DFT results

DFT-r2SCAN run on single Cl-for-O substitution in an amorphous oxide with cation composition In:Ga:Zn = 10:1:1, charge +1, as a chloride ion, with Cl bonded to Ga at 2.27 Å, Zn at 2.34 Å (remark: a learned potential made the glass) finished: harmonic frequency of the defect's highest localized mode with the host clamped = 295 1/cm, AIM charge q(Cl) of that atom = -0.63 e
DFT-r2SCAN run on single F-for-O substitution in an amorphous oxide with cation composition In:Ga:Zn = 5:1:6, charge -1, as a fluoride ion, with two electrons trapped near it, with F bonded to In at 2.08 Å, Zn at 2.18 Å, In at 2.51 Å (remark: a learned potential made the glass; in a larger cell the conduction band may take its electrons) finished: harmonic frequency of the defect's highest localized mode with the host clamped = 404 1/cm, AIM charge q(F) of that atom = -0.81 e
DFT-r2SCAN run on fluorine interstitial (F_i) in a-In-Ga-Zn-O with In:Ga:Zn = 1:3:2, q = -1, Ga–F–Zn bridging fluoride, 1.93 Å to Ga and 2.34 Å to Zn (remark: a learned potential made the glass) finished: harmonic frequency of the defect's highest localized mode with the host clamped = 382 1/cm, AIM charge q(F) of that atom = -0.81 e
DFT-r2SCAN run on incorporated water (one molecule, as H2O or two hydroxyls) in amorphous In-Ga-Zn-O with [In]:[Ga]:[Zn] = 2:1:1, charge 0, as two hydroxyls, with O bonded to Ga at 1.99 Å, In at 2.17 Å, In at 2.49 Å, and O bonded to In at 2.04 Å, In at 2.15 Å (remark: a learned potential made the glass) finished: harmonic frequency of the defect's highest localized mode with the host clamped = 3414 1/cm, mean QTAIM charge of those O atoms = -1.31 e
DFT-r2SCAN run on F_O defect in a-In-Ga-O (In/Ga = 1/2), charge -1, as a fluoride ion, with two electrons trapped near it, with F bonded to Ga at 1.95 Å, In at 2.17 Å, In at 2.28 Å (remark: a learned potential made the glass; the ion has left its site, so it's more like an interstitial near a neutral vacancy) finished: harmonic frequency of the defect's highest localized mode with the host clamped = 448 1/cm, AIM charge q(F) of that atom = -0.80 e
DFT-r2SCAN run on single N-for-O substitution in an amorphous oxide with cation composition In:Ga:Zn = 1:2:1, charge -1, as a nitride ion, with N bonded to Ga at 1.89 Å, In at 2.04 Å, In at 2.14 Å (remark: a learned potential made the glass) finished: harmonic frequency of the defect's highest localized mode with the host clamped = 755 1/cm, AIM charge q(N) of that atom = -1.59 e
DFT-r2SCAN run on interstitial F in amorphous In-Ga-Zn oxide (In:Ga:Zn = 2:3:1), charge -1, as a fluoride ion, with F bonded to Ga at 1.91 Å, Zn at 2.02 Å, Zn at 2.05 Å (remark: a learned potential made the glass) finished: harmonic frequency of the defect's highest localized mode with the host clamped = 478 1/cm, AIM charge q(F) of that atom = -0.80 e
DFT-r2SCAN run on N occupying the oxygen site in underdense a-InGaZnO₄ (ρ = 4.75 g cm⁻³), charge -1, as a nitride ion, with N bonded to Ga at 1.86 Å, In at 2.11 Å, In at 2.19 Å, Ga at 2.22 Å (remark: a learned potential made the glass) finished: harmonic frequency of the defect's highest localized mode with the host clamped = 729 1/cm, AIM charge q(N) of that atom = -1.54 e
DFT-r2SCAN run on F_O defect in a-In-Ga-O (In/Ga = 1/1), charge +1, as a fluoride ion, with F bonded to Ga at 1.96 Å, Ga at 2.00 Å, In at 2.41 Å (remark: a learned potential made the glass) finished: harmonic frequency of the defect's highest localized mode with the host clamped = 416 1/cm, AIM charge q(F) of that atom = -0.80 e
DFT-r2SCAN run on substitutional F at the O site in amorphous Ga₂O₃, defect charge +1, fluoride anion with Ga–F bonds of 1.88 Å and 1.96 Å (remark: a learned potential made the glass) finished: harmonic frequency of the defect's highest localized mode with the host clamped = 495 1/cm, AIM charge q(F) of that atom = -0.78 e
DFT-r2SCAN run on interstitial Cl in amorphous Ga-Zn oxide (Ga:Zn = 1:2), charge -1, as a chloride ion, with Cl bonded to Ga at 2.44 Å, Zn at 2.77 Å (remark: a learned potential made the glass) finished: harmonic frequency of the defect's highest localized mode with the host clamped = 222 1/cm, AIM charge q(Cl) of that atom = -0.71 e
DFT-r2SCAN run on oxygen interstitial (O_i) in amorphous In-Zn oxide with In:Zn = 5:1, charge -2, as an oxide ion, with O bonded to In at 2.15 Å, In at 2.24 Å, In at 2.25 Å, In at 2.36 Å (remark: a learned potential made the glass) finished: harmonic frequency of the defect's highest localized mode with the host clamped = 521 1/cm, AIM charge q(O) of that atom = -1.30 e
DFT-r2SCAN run on interstitial F in amorphous In-Ga-Zn oxide (In:Ga:Zn = 2:1:3), charge -1, as a fluoride ion, with F bonded to Ga at 1.86 Å, In at 2.23 Å (remark: a learned potential made the glass) finished: harmonic frequency of the defect's highest localized mode with the host clamped = 488 1/cm, AIM charge q(F) of that atom = -0.80 e
DFT-r2SCAN run on interstitial F in amorphous In-Ga-Zn oxide (In:Ga:Zn = 4:1:1), charge -1, as a fluoride ion, with F bonded to Zn at 2.05 Å, In at 2.19 Å (remark: a learned potential made the glass) finished: harmonic frequency of the defect's highest localized mode with the host clamped = 338 1/cm, AIM charge q(F) of that atom = -0.80 e
DFT-r2SCAN run on single F-for-O substitution in an amorphous oxide with cation composition In:Ga:Zn = 3:1:2, charge -1, as a fluoride ion, with two electrons trapped near it, with F bonded to In at 2.16 Å, In at 2.26 Å, In at 2.39 Å (remark: a learned potential made the glass; in a larger cell the conduction band may take its electrons) finished: harmonic frequency of the defect's highest localized mode with the host clamped = 348 1/cm, AIM charge q(F) of that atom = -0.81 e
DFT-r2SCAN run on oxygen interstitial (O_i) in amorphous Ga-Zn oxide with Ga:Zn = 2:1, charge -2, as an oxide ion, with O bonded to Zn at 1.93 Å, Zn at 1.96 Å, Ga at 2.04 Å, Zn at 2.09 Å (remark: a learned potential made the glass) finished: harmonic frequency of the defect's highest localized mode with the host clamped = 577 1/cm, AIM charge q(O) of that atom = -1.30 e
DFT-r2SCAN run on one added water molecule (whole or as two hydroxyls) in amorphous Ga-Zn oxide (Ga:Zn = 1:1), charge 0, as two hydroxyls, with O bonded to Zn at 1.96 Å, Zn at 2.02 Å, Zn at 2.14 Å, and O bonded to Zn at 1.95 Å, Zn at 1.99 Å, Zn at 2.35 Å (remark: a learned potential made the glass) finished: harmonic frequency of the defect's highest localized mode with the host clamped = 3621 1/cm, mean QTAIM charge of those O atoms = -1.25 e
DFT-r2SCAN run on N_O defect in a-Ga-Zn-O (Ga/Zn = 1/5), charge -1, as a nitride ion, with N bonded to Zn at 1.88 Å, Zn at 1.89 Å, Zn at 1.94 Å, Zn at 1.96 Å (remark: a learned potential made the glass) finished: harmonic frequency of the defect's highest localized mode with the host clamped = 632 1/cm, AIM charge q(N) of that atom = -1.46 e
DFT-r2SCAN run on fluorine interstitial (F_i) in a-In-Ga-Zn-O with In:Ga:Zn = 3:2:1, charge -1, as a fluoride ion, with F bonded to Zn at 2.00 Å, In at 2.26 Å, Zn at 2.40 Å (remark: a learned potential made the glass) finished: harmonic frequency of the defect's highest localized mode with the host clamped = 350 1/cm, AIM charge q(F) of that atom = -0.80 e
DFT-r2SCAN run on single F-for-O substitution in an amorphous oxide with cation composition In:Ga:Zn = 4:2:3, charge +1, as a fluoride ion, with F bonded to In at 2.18 Å, In at 2.32 Å, In at 2.42 Å, In at 2.46 Å (remark: a learned potential made the glass) finished: harmonic frequency of the defect's highest localized mode with the host clamped = 338 1/cm, AIM charge q(F) of that atom = -0.81 e
DFT-r2SCAN run on N on O's site in amorphous In-Zn oxide (In:Zn = 1:5), charge -1, as a nitride ion, with N bonded to Zn at 1.94 Å, Zn at 2.00 Å, Zn at 2.03 Å, Zn at 2.05 Å, Zn at 2.06 Å (remark: a learned potential made the glass) finished: harmonic frequency of the defect's highest localized mode with the host clamped = 560 1/cm, AIM charge q(N) of that atom = -1.53 e
DFT-r2SCAN run on fluorine interstitial (F_i) in amorphous In-Ga oxide with In:Ga = 3:1, q = -1, fluoride, d(F–In) = 2.25 Å, 2.36 Å, 2.37 Å (remark: a learned potential made the glass) finished: harmonic frequency of the defect's highest localized mode with the host clamped = 362 1/cm, AIM charge q(F) of that atom = -0.82 e
DFT-r2SCAN run on fluorine interstitial (F_i) in a-In-Ga-Zn-O with In:Ga:Zn = 1:1:2, charge -1, as a fluoride ion, with F bonded to Zn at 1.98 Å, Zn at 2.04 Å, In at 2.46 Å (remark: a learned potential made the glass) finished: harmonic frequency of the defect's highest localized mode with the host clamped = 422 1/cm, AIM charge q(F) of that atom = -0.81 e
DFT-r2SCAN run on F on O's site in amorphous In-Ga-Zn oxide (In:Ga:Zn = 5:1:3), charge +1, as a fluoride ion, with F bonded to In at 2.14 Å, In at 2.15 Å, Zn at 2.47 Å (remark: a learned potential made the glass) finished: harmonic frequency of the defect's highest localized mode with the host clamped = 399 1/cm, AIM charge q(F) of that atom = -0.79 e
DFT-r2SCAN run on F_O defect in a-In-Zn-O (In/Zn = 1/3), charge -1, as a fluoride ion, with two electrons trapped near it, with F bonded to Zn at 2.00 Å, Zn at 2.07 Å, Zn at 2.29 Å, In at 2.59 Å (remark: a learned potential made the glass; in a larger cell the conduction band may take its electrons) finished: harmonic frequency of the defect's highest localized mode with the host clamped = 390 1/cm, AIM charge q(F) of that atom = -0.82 e
DFT-r2SCAN run on single Cl-for-O substitution in an amorphous oxide with cation composition In:Ga:Zn = 1:3:6, charge -1, as a chloride ion, with two electrons trapped near it, with Cl bonded to Zn at 2.43 Å, Ga at 2.57 Å, Zn at 2.67 Å (remark: a learned potential made the glass; the ion has left its site, so it's more like an interstitial near a neutral vacancy) finished: harmonic frequency of the defect's highest localized mode with the host clamped = 240 1/cm, AIM charge q(Cl) of that atom = -0.70 e
DFT-r2SCAN run on fluorine interstitial (F_i) in amorphous In-Ga oxide with In:Ga = 1:5, defect charge -1, fluoride anion with Ga–F bonds of 1.98 Å and 2.04 Å (remark: a learned potential made the glass) finished: harmonic frequency of the defect's highest localized mode with the host clamped = 382 1/cm, AIM charge q(F) of that atom = -0.80 e
DFT-r2SCAN run on interstitial O in amorphous In-Ga-Zn oxide (In:Ga:Zn = 3:1:1), charge -2, as an oxide ion, with O bonded to In at 2.10 Å, In at 2.11 Å, In at 2.12 Å (remark: a learned potential made the glass) finished: harmonic frequency of the defect's highest localized mode with the host clamped = 584 1/cm, AIM charge q(O) of that atom = -1.28 e
DFT-r2SCAN run on N_O defect in a-Ga-Zn-O (Ga/Zn = 5/1), charge -1, as a nitride ion, with N bonded to Ga at 1.88 Å, Ga at 1.92 Å, Ga at 1.94 Å, Zn at 2.11 Å (remark: a learned potential made the glass) finished: harmonic frequency of the defect's highest localized mode with the host clamped = 738 1/cm, AIM charge q(N) of that atom = -1.62 e
DFT-r2SCAN run on single F-for-O substitution in an amorphous oxide with cation composition In:Ga:Zn = 1:4:1, q = +1, Ga–F–In bridging fluoride, 1.92 Å to Ga and 2.46 Å to In (remark: a learned potential made the glass) finished: harmonic frequency of the defect's highest localized mode with the host clamped = 381 1/cm, AIM charge q(F) of that atom = -0.80 e
DFT-r2SCAN run on substitutional Cl at the O site in amorphous In₂O₃, charge -1, as a chloride ion, with two electrons trapped near it, with Cl bonded to In at 2.55 Å, In at 2.61 Å, In at 2.71 Å (remark: a learned potential made the glass; in a larger cell the conduction band may take its electrons) finished: harmonic frequency of the defect's highest localized mode with the host clamped = 279 1/cm, AIM charge q(Cl) of that atom = -0.67 e
DFT-r2SCAN run on N on O's site in amorphous In-Zn oxide (In:Zn = 1:1), charge -1, as a nitride ion, with N bonded to Zn at 1.98 Å, In at 2.08 Å, In at 2.14 Å, In at 2.36 Å (remark: a learned potential made the glass) finished: harmonic frequency of the defect's highest localized mode with the host clamped = 662 1/cm, AIM charge q(N) of that atom = -1.51 e